Simulation summary

## MnNa2Cl4 in Pbam, #55
r2SCAN+U results
elastic constant (C11): 52.0 GPa
elastic constant (C12): 23.0 GPa
elastic constant (C13): 16.9 GPa
elastic constant (C22): 39.4 GPa
elastic constant (C23): 21.5 GPa
elastic constant (C33): 54.2 GPa

## Mn3S4 in P-1, #2
DFT (r2SCAN) results
elastic constant (C11): 93.1 GPa
elastic constant (C12): 42.6 GPa
elastic constant (C13): 31.6 GPa
elastic constant (C22): 130 GPa
elastic constant (C23): 37.9 GPa
elastic constant (C33): 91.1 GPa

## AlNi4Ti3 in P4/mmm, #123
DFT (r2SCAN) results
elastic constant (C11): 256 GPa
elastic constant (C12): 104 GPa
elastic constant (C13): 159 GPa
elastic constant (C33): 207 GPa
elastic constant (C44): 56.8 GPa
elastic constant (C66): 29.5 GPa

## Ga3CuLa4 in P4/mmm, #123
DFT (r2SCAN) results
elastic constant (C11): 81.6 GPa
elastic constant (C12): 35.1 GPa
elastic constant (C13): 46.1 GPa
elastic constant (C33): 80.0 GPa
elastic constant (C44): 30.7 GPa
elastic constant (C66): 40.3 GPa

## Ni5Se4O12Br2 in P-1, #2
r2SCAN+U results
elastic constant (C45): 3.1 GPa
elastic constant (C46): 0.6 GPa
elastic constant (C56): 2.5 GPa

## AlZnBaF7 in P21/c, #14
DFT (r2SCAN) results
elastic constant (C11): 98.1 GPa
elastic constant (C12): 45.8 GPa
elastic constant (C13): 55.3 GPa
elastic constant (C22): 151 GPa
elastic constant (C23): 51.9 GPa
elastic constant (C33): 102 GPa

## NpAgCsS3 in Cmcm, #63
r2SCAN+rVV10 results
elastic constant (C11): 86.2 GPa
elastic constant (C12): 20.5 GPa
elastic constant (C13): 16.1 GPa
elastic constant (C22): 43.3 GPa
elastic constant (C23): 17.5 GPa
elastic constant (C33): 115 GPa

## C4H6Ag2Mo4N6O13 in P-1, #2
r2SCAN+rVV10 results
elastic constant (C44): 18.8 GPa
elastic constant (C55): 25.6 GPa
elastic constant (C66): 16.8 GPa
elastic constant (C14): -8.2 GPa
elastic constant (C15): 13.3 GPa
elastic constant (C16): -4.1 GPa

## Ga2MgS4 in C2/c, #15
DFT (r2SCAN) results
elastic constant (C11): 63.6 GPa
elastic constant (C12): 26.0 GPa
elastic constant (C13): 17.9 GPa
elastic constant (C22): 105 GPa
elastic constant (C23): 34.9 GPa
elastic constant (C33): 116 GPa

## PdAgF6 in P-1, #2
DFT (r2SCAN) results
elastic constant (C24): -10.3 GPa
elastic constant (C25): 7.6 GPa
elastic constant (C26): 1.2 GPa
elastic constant (C34): 5.8 GPa
elastic constant (C35): 1.3 GPa
elastic constant (C36): 1.4 GPa

## GaYCaGe in Amm2, #38
DFT (r2SCAN) results
elastic constant (C11): 133 GPa
elastic constant (C12): 35.8 GPa
elastic constant (C13): 29.3 GPa
elastic constant (C22): 109 GPa
elastic constant (C23): 37.2 GPa
elastic constant (C33): 118 GPa

## Ir3ZnB2 in Pmma
DFT (r2SCAN) results
elastic constant (C44): 56.2 GPa
elastic constant (C55): 86.8 GPa
elastic constant (C66): 117 GPa

## V5CdRb4O15Cl in P4, #75
DFT (r2SCAN) results
elastic constant (C16): 1.2 GPa

## C8H5CuN2O2 in P21/c
r2SCAN+rVV10 results
elastic constant (C11): 23.5 GPa
elastic constant (C12): 13.9 GPa
elastic constant (C13): 9.9 GPa
elastic constant (C22): 47.8 GPa
elastic constant (C23): 20.3 GPa
elastic constant (C33): 44.3 GPa

## GdRe4Si2 in Pnnm
DFT (r2SCAN) results
elastic constant (C11): 331 GPa
elastic constant (C12): 211 GPa
elastic constant (C13): 215 GPa
elastic constant (C22): 365 GPa
elastic constant (C23): 158 GPa
elastic constant (C33): 397 GPa

## Au4Ag5Sb in P-1, #2
DFT (r2SCAN) results
elastic constant (C45): 3.7 GPa
elastic constant (C46): 4.3 GPa
elastic constant (C56): 5.7 GPa

## AlVSc in Imma, #74
DFT (r2SCAN) results
elastic constant (C11): 121 GPa
elastic constant (C12): 56.3 GPa
elastic constant (C13): 71.5 GPa
elastic constant (C22): 178 GPa
elastic constant (C23): 59.5 GPa
elastic constant (C33): 164 GPa

## Al2Ba2Ge3 in C2/m, #12
DFT (r2SCAN) results
elastic constant (C46): -5.0 GPa

## Fe2MgSbO6 in P1, #1
r2SCAN+U results
elastic constant (C24): -10.2 GPa
elastic constant (C25): -1.4 GPa
elastic constant (C26): -3.8 GPa
elastic constant (C34): -3.5 GPa
elastic constant (C35): 0.9 GPa
elastic constant (C36): -0.9 GPa

## Fe2Ti3V(PO4)6 in P1
r2SCAN+U results
elastic constant (C24): -6.7 GPa
elastic constant (C25): 1.4 GPa
elastic constant (C26): -26.0 GPa
elastic constant (C34): -7.8 GPa
elastic constant (C35): -14.2 GPa
elastic constant (C36): -4.7 GPa

## GaLiK2As2 in Cmce, #64
DFT (r2SCAN) results
elastic constant (C11): 71.9 GPa
elastic constant (C12): 14.9 GPa
elastic constant (C13): 10.1 GPa
elastic constant (C22): 40.2 GPa
elastic constant (C23): 15.6 GPa
elastic constant (C33): 65.8 GPa

## Au2CuLa2 in C2/m, #12
DFT (r2SCAN) results
elastic constant (C46): -0.9 GPa

## V2O2F3 in P-1
r2SCAN+U results
elastic constant (C44): 41.0 GPa
elastic constant (C55): 41.2 GPa
elastic constant (C66): 121 GPa
elastic constant (C14): -9.3 GPa
elastic constant (C15): -9.7 GPa
elastic constant (C16): 6.3 GPa

## InSr3P in C2/m, #12
r2SCAN+rVV10 results
elastic constant (C11): 39.6 GPa
elastic constant (C12): 14.4 GPa
elastic constant (C13): 19.6 GPa
elastic constant (C22): 70.4 GPa
elastic constant (C23): 11.2 GPa
elastic constant (C33): 41.6 GPa

## Ag2Mg10Ca in Fmmm, #69
DFT (r2SCAN) results
elastic constant (C44): 34.8 GPa
elastic constant (C55): 15.1 GPa
elastic constant (C66): 20.7 GPa

## YBiB2O6 in R-3, #148
DFT (r2SCAN) results
elastic constant (C11): 250 GPa
elastic constant (C12): 113 GPa
elastic constant (C13): 106 GPa
elastic constant (C33): 149 GPa
elastic constant (C44): 58.0 GPa
elastic constant (C14): 27.1 GPa

## Co5O8 in C2, #5
r2SCAN+U results
elastic constant (C46): 2.0 GPa

## NbS2Br2 in P-1
r2SCAN+rVV10 results
elastic constant (C24): -0.7 GPa
elastic constant (C25): -1.6 GPa
elastic constant (C26): 11.6 GPa
elastic constant (C34): 0.8 GPa
elastic constant (C35): 0.0 GPa
elastic constant (C36): 1.1 GPa

## TiZrCa2Ge2O10 in P-1, #2
DFT (r2SCAN) results
elastic constant (C44): 71.1 GPa
elastic constant (C55): 75.9 GPa
elastic constant (C66): 66.0 GPa
elastic constant (C14): -5.6 GPa
elastic constant (C15): 33.6 GPa
elastic constant (C16): -37.3 GPa

## inverse spinel In2NiS4 in Imma, #74
DFT (r2SCAN) results
elastic constant (C11): 127 GPa
elastic constant (C12): 40.0 GPa
elastic constant (C13): 66.8 GPa
elastic constant (C22): 144 GPa
elastic constant (C23): 71.7 GPa
elastic constant (C33): 109 GPa

## AlPt4Sc2La in R-3m, #166
DFT (r2SCAN) results
elastic constant (C11): 177 GPa
elastic constant (C12): 95.5 GPa
elastic constant (C13): 89.3 GPa
elastic constant (C33): 110 GPa
elastic constant (C44): 34.5 GPa
elastic constant (C14): 4.4 GPa

## SnAgP2Se6 in C2, #5
r2SCAN+rVV10 results
elastic constant (C44): 7.0 GPa
elastic constant (C55): 7.2 GPa
elastic constant (C66): 17.8 GPa
elastic constant (C15): 0.2 GPa
elastic constant (C25): -1.1 GPa
elastic constant (C35): -0.9 GPa